First-principles data

When ordered GaSe0.25S0.75 [P3m1, no. 156] ((0001) plane strained biaxially by +0.75%) is calculated with PBE+D3(BJ), the ε_⊥ (normal to the (0001) plane) is -0.410 %.